Calculated properties

MS-PBEl predicts that a neutral Si vacancy defect in Pd2Si2Zr [I4/mmm] (25-atom cell) has an electronic DOS in a window of about ±0.4 eV centered on the Fermi energy of 0.527 states/eV per atom.
HSE predicts that a (010)-oriented InO4W surface [Cmmm] (7.0 Å film) (remark: doubtful: it includes the strain energy of another functional's geometry) has a surface energy per unit area of 0.76 J/m^2.
PET-OMat-S (machine-learned potential) predicts that S4Se2TaW2 [Cm] (remark: doubtful: it includes the strain energy of another functional's geometry) has a heat of formation of -0.80 eV per atom.
WC predicts that a neutral Al vacancy (site 2 of 2) in ZnAl2Se3Te [P1] (35-atom cell, from the pure elements) (remark: doubtful: it includes the strain energy of another functional's geometry) has a formation energy E_f of 4.35 eV.
GGA-PBEsol gives Ca2CuPd2 [C2/m] (remark: doubtful: it relaxed to a cell whose proportions differ from the given one's by over 8%) an electronic DOS in a window of about ±0.4 eV centered on the Fermi energy of 0.366 states/eV per atom.
r²SCAN predicts that a Sn dopant on a Ge site in Ge2OSc4 [I4/mmm] (1 in 10) has a substitutional energy of 0.41 eV.
HSE gives a Hf dopant on a Zr site in AlC2Ta2Zr [P6_3/mmc] (1 in 8) an electronic DOS in a window of about ±0.4 eV centered on the Fermi energy of 0.235 states/eV per atom.
r2SCAN+D3(BJ) predicts that a Cd dopant on a Hg site in montroydite (mercuric oxide) (1 in 16) has a substitutional energy of -1.30 eV.
PET-MAD-S 1.6 (machine-learned potential) gives a neutral Pt-on-Se antisite in PtSeTe [P3m1] (27-atom cell, from the pure elements) (remark: doubtful: it includes the strain energy of another functional's geometry) a formation energy E_f of 0.55 eV.
GGA-PBEsol predicts that Ga6Tb [P4/nbm] has an electronic DOS in a window of about ±0.4 eV centered on the Fermi energy of 1.126 states/eV per atom, a spin polarization ratio near the Fermi energy of -81.40 % and a maximum atom-resolved spin moment of 5.856 Bohr magnetons.
HSE predicts that a (100)-oriented Cs2MnO4Rb surface [Imm2] (6.3 Å film) has a magnetic moment per atom of 0.25 μ_B/atom.
GGA-PBEsol predicts that Sb substituting for Cr (9-fold site) in Cr5B2P [Fmmm] (1 in 20) has an electronic DOS in a window of about ±0.4 eV centered on the Fermi energy of 0.986 states/eV per atom.
GGA-PBEsol predicts that the (11-20) surface of CaLaPd4Ge2 [P-6m2] (4.3 Å film) has a surface energy per unit area of 1.03 J/m^2.
LDA predicts that an I dopant on a Se site (site 3 of 5) in Mo3Se7TeV [Cm] (1 in 28) has an electronic DOS in a window of about ±0.4 eV centered on the Fermi energy of 0.407 states/eV per atom.
r²SCAN gives Rb substituting for K in KAg2 [P63/mmc] (1 in 12) a substitutional energy of 0.22 eV.
PET-OMat-S (machine-learned potential) predicts that a neutral Ba interstitial in Ba3Cr2S6 [R-3c] (44-atom cell, from the pure elements) (remark: not the ground state) has a formation energy E_f of 0.62 eV.
HISS predicts that the (101) surface of Ti5Zn4Al [P4/mmm] (8.3 Å film) has an electronic DOS in a window of about ±0.2 eV centered on the Fermi energy of 0.290 states/eV per atom, a spin polarization ratio near the Fermi energy of -21.40 % and a maximum atom-resolved spin moment of 1.653 Bohr magnetons.
GGA-PBEsol predicts that a (010)-oriented B2Co2Nb surface [Cmc2_1] (9.5 Å film) has a surface energy per unit area of 3.48 J/m^2.
HISS gives a neutral Si vacancy defect (site 2 of 6) in C2Ge5Si6Sn [P1] (28-atom cell) an electronic DOS in a window of about ±0.4 eV centered on the Fermi energy of 0.146 states/eV per atom.
HSE predicts that a (10-11)-oriented AlGa8Pd6 surface [R-3] (11.7 Å film) has a computed band gap of 0.00 eV.
GGA-PBEsol predicts that an As dopant on a Si site in CoNi3Si8 [Fmmm] (1 in 16) has a substitutional energy of 1.09 eV.
r²SCAN predicts that a (100)-oriented AuPd8Sn2 surface [C2/m] (13.3 Å film) has an average distance from each atom to its closest neighbor of 2.681 Å, a separation of the film's two opposite outermost atomic planes of 12.15 Å and a shortest interatomic distance d_min of 2.629 Å.
r²SCAN gives CaO4Y [Cm] a volume of 13.5 Å³ per atom.
HSE gives a (100)-oriented Au3Hf2 surface [P4/nmm] (8.8 Å film) (remark: doubtful: it includes the strain energy of another functional's geometry) a surface energy per unit area of 2.05 J/m^2.